Simulation summary

## LaYPd4Al2 (P-6m2)
r²SCAN results
formation enthalpy: -0.94 eV atom⁻¹